Computed values

At the RPA@r2SCAN level, SiS2 (Pa-3) shows an energy relative to the I4/mcm phase of 530.6 meV per atom.